First-principles data

## reaction Ru(chd)* → Ru(cyclo[CH2CHCHCHCHCH])* + H* on Ru(10-15) precovered with 13.3 O per nm², 1.35 nm² cell, chd: 1,3-cyclohexadiene
RPBE//rev-vdW-DF2 results
remark: the barrier may be too high, as the path starts above the reactants' lowest state; the search may have missed a lower arrangement of the layer; the barrier may be too low, as DFT didn't follow the whole path; it binds differently on the clean surface; the top lies below the separated reactants or products
change in apparent activation energy relative to the clean surface, both measured from the gas phase: 2.03 eV

## reaction Ir(C2H4)2(acac)* + O* → Ir(CH3C(O)CC(CH3)O)(C2H4)2* + OH* on Ir(211) precovered with 7.7 O per nm², 1.82 nm² cell, acac: acetylacetonate
rev-vdW-DF2 results
remark: this method missed its lab check on clean surfaces' barriers; the barrier may be too high, as the path starts above the reactants' lowest state; the clean surface's cell may differ in width; it binds differently on the clean surface
change in apparent activation energy relative to the clean surface, both measured from the gas phase: 3.17 eV

## the reaction SiH2Cl2* → SiH2Cl* + Cl* on Si-terminated TaSi2(10-12) precovered with 15.7 F per nm², 1.53 nm² cell
RPBE//rev-vdW-DF2 results
remark: the layer has a lower arrangement that the search missed; the surface itself rearranges; counts from the reactant's rearranged layer; the top may be too high, as its layer is in a higher form than the reactant's; the search may have missed a lower arrangement of the layer; may include a further rebuilding of the surface; it binds differently on the clean surface
change in apparent activation energy relative to the clean surface, both measured from the gas phase: 3.66 eV

## MoO2Cl2* + Si* → MoO2Cl* + SiCl* on Si-terminated Mo3Si(110) with a Si precoverage of 8.9 per nm², 1.35 nm² cell
optB88-vdW//rev-vdW-DF2 results
remark: the same calculation in rev-vdW-DF2 missed its lab check on clean surfaces' barriers; the surface itself rearranges; the layer rearranges into a higher form than its reference, and a lower one may exist; a lower path, on which other bonds change too, may exist; further bonds break past the saddle
change in apparent activation energy relative to the clean surface, both measured from the gas phase: 0.63 eV

## surface step SiH3N(CH3)2* → N(CH3)2* + SiH3* on Si-terminated tetragonal WSi2(112) with a preadsorbed W coverage of 18.5 nm⁻², 1.24 nm² cell
RPBE//rev-vdW-DF2 results
remark: the barrier may be too high, as the path starts above the reactants' lowest state; the layer is metastable; it binds differently on the clean surface; further bonds break past the saddle
change in apparent activation energy relative to the clean surface, both measured from the gas phase: -2.08 eV

## SiHCl3(ad) → SiHCl2(ad) + Cl(ad) on Co/Si-terminated CoSi(100) precovered with PF3 at 4.3 × 10¹⁴ cm⁻², 1.17 nm² cell
optB88-vdW//rev-vdW-DF2 results
remark: the same calculation in rev-vdW-DF2 missed its lab check on clean surfaces' barriers; the saddle has no imaginary mode on a rigid slab; an earlier saddle may be higher; it binds differently on the clean surface
change in apparent activation energy relative to the clean surface, both measured from the gas phase: 1.54 eV

## splitting of Co(CO)3(NO)* into Co(CO)2(NO)* and CO* on the silicon-terminated (111) face of CoSi2 already carrying 8.1 adsorbed chlorine atoms per square nanometer, 1.12 nm² cell
RPBE//rev-vdW-DF2 results
remark: the surface itself rearranges; the clean surface's value is doubtful
change in apparent activation energy relative to the clean surface, both measured from the gas phase: 0.69 eV

## HCOOH* dissociation into HCO* and OH* on Mo(110) with 2.9 preadsorbed (CH3)3CN per nm², 1.75 nm² cell
optB88-vdW//rev-vdW-DF2 results
remark: the same calculation in rev-vdW-DF2 missed its lab check on clean surfaces' barriers; the clean surface's cell may differ in width
change in apparent activation energy relative to the clean surface, both measured from the gas phase: 0.48 eV

## SiCl4(ads) → SiCl3(ads) + Cl(ads) on C54 TiSi2(111) (Si termination, C6H6 precoverage 1.7 nm⁻²), 1.82 nm² cell
RPBE//rev-vdW-DF2 results
remark: the clean surface's cell may differ in width
change in apparent activation energy relative to the clean surface, both measured from the gas phase: -0.09 eV

## MoSi2(112) surface reaction MoBr4* → MoBr3* + Br* (tetragonal structure, Si-terminated slab, 6.5 at./nm² of preadsorbed Br), 1.24 nm² cell
RPBE//rev-vdW-DF2 results
remark: the layer has a lower arrangement that the search missed; the saddle has no imaginary mode on a rigid slab; the surface itself rearranges; the layer rearranges into a higher form than its reference, and a lower one may exist; getting through the layer probably has a higher barrier; it binds differently on the clean surface
change in apparent activation energy relative to the clean surface, both measured from the gas phase: 5.72 eV

## reaction Rh(EtCp)(cod)* + O* → Rh(cyclo[CH2CH2CHCHCH2CHCHCH])(EtCp)* + OH* on Rh(211) precovered with 7.9 O per nm², 1.78 nm² cell, cod: 1,5-cyclooctadiene
rev-vdW-DF2 results
remark: this method missed its lab check on clean surfaces' barriers; the layer rearranges into a higher form than its reference, and a lower one may exist; it binds differently on the clean surface; the clean surface's cell may differ in width
change in apparent activation energy relative to the clean surface, both measured from the gas phase: 2.22 eV

## the reaction ScBr3* → ScBr2* + Br* on Al/Sc-terminated Al3Sc(111) precovered with 5.2 C2H5 per nm², 1.16 nm² cell
r2SCAN+rVV10//rev-vdW-DF2 results
remark: the same calculation in rev-vdW-DF2 missed its lab check on clean surfaces' barriers; the layer rearranges into a higher form than its reference, and a lower one may exist; getting through the layer probably has a higher barrier; it binds differently on the clean surface
change in apparent activation energy relative to the clean surface, both measured from the gas phase: 1.86 eV